With DFT-r2SCAN, we obtain for a thin film exposing the (110) face of Pd8Te (about 12 Å thick, with Cu for the outermost Pd) a calculated energy band gap of 0.0 eV.
Calculations on a 2D sheet of rhombohedral BSeTa (space group R-3m, rhombohedral) (2 layers) with DFT-r2SCAN yield a calculated energy band gap of 0.0 eV.